## reaction AlCl2(AsH3)(g) + e⁻ → AlCl2(g) + AsH3⁺(g) + 2e⁻
ωB97M-V//ωB97X-D3(BJ) results
remark: not checked against measurements
thermochemical threshold energy at 0 K: 10.07 eV